{"compound": "low-density amorphous InGaZnO4 (5.53 g/cm³)", "system": "O atom (bonded to 1 In, 1 Ga and 1 Zn; 3.36 Å from the defect) at an O vacancy (charge +2; the missing O was bonded to 3 In; nearest metals In at 2.3 Å, In at 2.4 Å, In at 3.0 Å, Ga at 3.5 Å and In at 3.6 Å)", "method": "LAK on r2SCAN geometries", "remark": "such values missed their lab check; a learned potential made the glass; includes a lasting rearrangement of the glass", "nuclear quadrupole coupling constant C_Q of ¹⁷O [MHz]": 5.01}
{"compound": "elementary step CHCHCHC* → CHCHC* + CH* over (Ni,Si)-terminated NiSi(010) indexed with b < a < c", "method": "harmonic transition-state theory on optB88-vdW//rev-vdW-DF2", "remark": "the same calculation in rev-vdW-DF2 missed its lab check on barriers; the surface itself rearranges", "log10 k_fwd (s⁻¹) at 200 °C": -5.5, "log10 k_fwd (s⁻¹) at 300 °C": -2.3, "log10 k_fwd (s⁻¹) at 400 °C": 0.0, "log10 of the reverse rate constant in s⁻¹ at 300 °C, per site at unit coverages": -2.0}
{"compound": "gallium(III) nitride", "system": "C incorporated on the N sublattice", "method": "HSE", "remark": "a charge may not be stable; not checked against measurements", "highest stable defect charge state [e]": 1, "lower limit of the stable charge states [e]": -1}
{"compound": "4H-silicon carbide", "system": "O–N defect pair (O_i–N_C), 4H polytype, charge -1, on the C site with 4 Si at 1.89 Å, atom: N with 4 Si at 1.76 to 2.07 Å and 1 O at 2.23 Å, part of the defect", "method": "r²SCAN", "ground-state partial charge on nitrogen from Bader analysis [e]": -2.26}
{"compound": "gas-phase dissociative electron attachment e⁻ + Si(OH)(OtBu) → Si(OH)⁻ + OtBu", "method": "B2GP-PLYP-D3(BJ)//ωB97X-D3(BJ)", "remark": "not checked against measurements", "reaction threshold energy from thermochemistry at 0 K [eV]": 4.55}
{"compound": "Li2AuIn", "space_group": "F-43m", "method": "RPBE + Boltzmann transport", "remark": "the same calculation in r2SCAN missed its lab check; the phonons aren't converged", "phonon-limited electron mean free path at 295 K, calculated as ρλ divided by the phonon-limited resistivity [nm]": 8.44, "electronic mean free path at 295 K, weighted by contribution to the current [nm]": 8.74}
{"compound": "tetragonal (P42/nmc) Hf0.5Zr0.5O2 with Te on 3.12% of the cation sites", "system": "stress-free, one quasi-random Zr16Hf15TeO64 cell", "method": "r2SCAN+rVV10", "volumetric mass density [g/cm^3]": 8.184, "ω_eff of the polar phonons [1/cm]": 176}
{"compound": "reaction AlH(CH3CH(CH3)O)* → AlH* + CH3CH(CH3)O* on Al-terminated γ-TiAl(110)", "method": "harmonic transition-state theory on RPBE//rev-vdW-DF2", "log10 k_fwd (s⁻¹) at 200 °C": 5.3, "log10 k_fwd (s⁻¹) at 300 °C": 6.6, "log10 k_fwd (s⁻¹) at 400 °C": 7.4, "log10 of the reverse rate constant in s⁻¹ at 300 °C, per site at unit coverages": 8.6}
{"compound": "an extra Zn atom in amorphous Al2SiO5", "system": "charge 0, mean over cells' lowest sites", "method": "r²SCAN", "remark": "a learned potential made the glass", "Bader partial charge of zinc [e]": 0.13, "net magnetic moment (spin) [μ_B]": 0}
{"compound": "non-crystalline SiO2 carrying 4.1 OH per nm² of surface", "system": "Cl atom (in ClHf; bonded to Hf) of the adsorbed product of the step O-H* + (O)2HfCl2* → (O)3HfCl* + HCl (earlier: HfCl4 binds at O-H and loses Cl as HCl, then the grafted group loses Cl as HCl to another O-H), adsorption density 0.69 nm⁻²", "method": "r2SCAN ΔSCF on r2SCAN+rVV10 geometries", "remark": "not checked against measurements; one small patch, and a learned potential made the glass; the surface is metastable, as it has a lower form; the product may have lower forms", "EB(Cl 2p3/2) − EB(Cl 2p3/2, Cl bonded to Hf in HfCl4 gas) [eV]": -0.88, "initial-state contribution to the Cl 2p3/2 core-level shift relative to Cl bonded to Hf in gas-phase HfCl4 [eV]": -0.43, "core-hole screening part of the Cl 2p3/2 CLS relative to Cl bonded to Hf in an isolated HfCl4 molecule [eV]": -0.45}
{"compound": "CsCl-type NiAl(110) / about 10 Å of melt-quenched W2N / CsCl-type NiAl(110) junction", "system": "mean over 3 small models, layers listed bottom up, close-packed rows aligned", "method": "r²SCAN", "remark": "this method missed its lab check; a learned potential made the glass; the film has reacted with the leads", "rigid W_sep at the weakest rigid cut [J m-2]": 3.30, "relaxed W_sep, weakest rigid-cut plane [J m-2]": 2.49}
{"compound": "gaseous TeCl(NMe2)", "system": "name: chloro(dimethylamido)tellurium", "method": "ωB97M-V//ωB97X-D3(BJ)", "remark": "not checked against measurements", "IE_v [eV]": 8.34, "adiabatic ionization energy (AIE) [eV]": 7.88, "E(neutral) − E(anion) with both at the neutral equilibrium geometry [eV]": 0.21, "adiabatic electron affinity [eV]": 1.51}
{"compound": "CoCp2 adsorbed on Mo(110), with half a layer of O in threefold hollows (2×1)", "system": "adsorbed without dissociation, 0.89/nm²", "method": "r2SCAN+rVV10", "closest-contact distance between adsorbate C and surface Mo atoms not bonded to each other [Å]": 3.18, "maximum adsorption-induced Co–C bond length change [Å]": -0.088, "largest-magnitude change in C-C bond length on adsorption (signed) [Å]": 0.024}
{"compound": "adsorbate-free Rh (111) facet", "system": "surface Rh atom (bonded to 9 Rh, and to O of the adsorbate; 0.1 Å above the adsorbate-free surface's top heavy atom; one of 2 alike) beside the adsorbed product of the step MoO2Cl2 → MoO2Cl* + Cl*, adsorption density 1.01 nm⁻²", "method": "RPBE ΔSCF on r2SCAN+rVV10 geometries", "remark": "its lab check passed, but had no case like this; the product may have lower forms", "Rh 3d5/2 core-electron binding energy (CEBE) from EF on a scale anchored to one measured line [eV]": 307.06, "rhodium 3d5/2 core-electron binding energy shift (ΔCEBE) from the same level in the substrate [eV]": -0.16}
{"compound": "amorphous InGaZnO_x (In/Ga/Zn molar ratio 4/1/1)", "system": "In atom (bonded to 6 O and 1 H; to 6 O without the defect; 2.05 Å from the defect) at interstitial H (charge -1; as H on metal; nearest metals In at 1.7 Å, In at 2.1 Å, In at 3.1 Å, Ga at 3.2 Å and Ga at 3.4 Å)", "method": "HSE06 on r2SCAN geometries", "remark": "such values missed their lab check, which had only other elements; a learned potential made the glass; usually not the lowest form at this charge", "nuclear quadrupole interaction constant C_Q(¹¹⁵In) [MHz]": -206}
{"compound": "adsorbate-free (111) surface of CoSi2 with Si/Co/Si as its top three atomic layers", "system": "C atom (in C6H18N3Sn; bonded to 3 H and N; one of 6 alike) of reacted Sn(NMe2)4 (split into C6H18N3Sn (on Co and Si) and C2H6N (on Si)), adsorption density 0.91 nm⁻²", "method": "r2SCAN+rVV10", "remark": "other products may be lower", "minimum C–H bond length [Å]": 1.09, "maximum bond distance r_max(C–H) [Å]": 1.10, "C–N bond length [Å]": 1.47, "height z (z = 0 at the top heavy atom of the adsorbate-free surface) [Å]": 2.7}
{"compound": "the aqueous cleavage of the Si-Si bond of Si(BH3⁻)(SiH3)(OH)-SiH3 (a cluster model of silicon with boron) by water", "system": "3 further explicit waters, in pure water, direct path with no adduct", "method": "r2SCAN-D4/SMD//B3LYP-D4", "remark": "this method missed its lab check; in ωB97M-V/SMD it lies below a neighboring minimum, so is no barrier from that side", "TS2 free energy vs. free reactants (2 H transfers, 25 °C) [kJ mol⁻¹]": 76.7}
{"compound": "SiI3N(CH3)2* dissociation into N(CH3)2* + SiI3* on the silicon-terminated (210) surface of TiSi (b < c < a setting)", "method": "optB88-vdW//rev-vdW-DF2", "remark": "not checked against measurements; an adsorbate has partly split", "reaction energy at infinite separation of the adsorbed species [eV]": -1.17}
{"compound": "heavily doped SiGe (F-43m) with 0.926% substitution of Si by P ([P] = 2.2×10²⁰ cm⁻³)", "system": "periodically doped ordered alloy, neutral impurities, r2SCAN cell parameters from before doping, excluding SOC", "method": "TASK on r2SCAN geometries", "remark": "not checked against measurements", "ratio of doped to pristine band group velocity at the Fermi level, with supercell folding corrected for": 0.95, "spectral weight of the unfolded band at the Fermi surface [%]": 86, "P contribution to the band at the Fermi level [%]": 3.3, "band weight on replaced host atom (undoped, at FS) [%]": 0.4}
{"compound": "gas-phase dissociative electron attachment e⁻ + GeH2MeCl → GeH2Me⁻ + Cl", "method": "r2SCAN-D4//ωB97X-D3(BJ)", "remark": "not checked against measurements", "reaction threshold energy from thermochemistry at 0 K [eV]": 2.85}
{"compound": "Nb-substituted 2H-MoSe2 (P63/mmc, 4.17% of Mo replaced, N_Nb = 6.7×10²⁰ cm⁻³)", "system": "layered bulk, periodic dopants (q = 0), undoped r2SCAN+rVV10 cell, w/o SOC", "method": "r2SCAN on r2SCAN+rVV10 geometries", "remark": "not checked against measurements; the sampled k-points may miss some valleys", "VBM position above EF [eV]": 0.250, "energy difference between the conduction band edge and the Fermi level (Ec − EF) [eV]": 1.217}
{"compound": "non-crystalline Al2O3 with 7.2 surface OH groups per square nanometer", "system": "reaction O-[C4H12NSi]* + AlMe2(OiPr) → O-AlMe(OiPr)* + [C4H12NSi]Me (AlMe2(OiPr) = isopropoxodimethylaluminium) at a full inhibitor layer of bis(dimethylamino)dimethylsilane (bound by SiMe2(NMe2)2 + H* → SiC4H12N* + C2H7N; 1.8 per nm²), less one molecule per cell,, in-plane cell area 1.11 nm², pressure of the gas 10 Pa", "method": "transition-state theory on ωB97M-V//r2SCAN+rVV10", "remark": "not checked against measurements; from a constrained structure, not a true saddle; one patch of a glass that a learned potential made; other bonds change too; the slab has a lower form; with estimated vibrations", "log10 of the site-normalized net reaction rate in s⁻¹ at 150 °C, with competing channels neglected": -7.3, "log10 of the site-normalized net reaction rate in s⁻¹ at 250 °C, with competing channels neglected": -3.4, "log10 of the site-normalized net reaction rate in s⁻¹ at 350 °C, with competing channels neglected": -0.8}
{"compound": "elementary step SiH2Cl2* + * → SiHCl2* + H* on Ru(0001)", "method": "rev-vdW-DF2", "remark": "this method missed its lab check; it probably has a faster way to split; no saddle, as the path falls straight to the products; a reactant or product has no intact minimum", "apparent activation energy along the proposed path, relative to the reactant in the gas phase [eV]": -0.47}
{"compound": "Si(001)-2×1, otherwise covered with H, at −1.5% in-plane strain", "system": "reaction Cl* + H* → HCl(g) (recombinative desorption) at neighbouring atoms of two dimers in one row (Si-Cl and Si-H), in-plane supercell area 2.29 nm²", "method": "rev-vdW-DF2//r2SCAN+rVV10", "remark": "not checked against measurements", "overall reaction energy, products separated [eV]": 3.12}